When a 4-layer stack of BN in Ab Ca Bc Cb stacking (bottom-up stacking notation, uppercase anions) is calculated with optB86b-vdW (remark: not checked against measurements; this method probably binds layers somewhat too strongly), the binding energy per interface between layers is 25.28 meV/Å².